Simulation summary

| compound | space group | system | functional | remark | substitution energy [eV] |
|---|---|---|---|---|---|
| Ba2Sc2O5 | Pbam, No. 55 | selenium on the oxygen site (site 2 of 3), 1/20 substitution | HSE06 | - | 4.0 |
| L21 NbCo2Al | - | magnesium on the cobalt site, 1/16 substitution | SevenNet-0 (machine-learned potential) | - | 1.3 |
| Ti4TaAl2C3 | R3m, No. 160 | chlorine on the carbon site (site 3 of 3), 1/12 substitution | PET-MAD-S 1.6 (machine-learned potential) | - | 1.5 |
| Ba2CuZnO4 | P4/mmm | Ga substituting for Zn, 1 in 4 | r2SCAN | doubtful: it includes the strain energy of another functional's geometry | 0.4 |
| Al4Zr2C5 | R-3m, No. 166 | lead on the zirconium site, 1/6 substitution | r2SCAN | - | 7.2 |
| Ta5AlSi2 | Fmmm, No. 69 | lead on the aluminum site, 1/4 substitution | r2SCAN | - | 2.1 |
| YPt3As | I4mm, No. 107 | nickel on the platinum site (8-fold site), 1/15 substitution | PBEsol | - | 0.2 |
| La3TiPd12 | P4/mmm, No. 123 | strontium on the lanthanum site (site 1 of 2), 1/6 substitution | WC | doubtful: it includes the strain energy of another functional's geometry | 1.4 |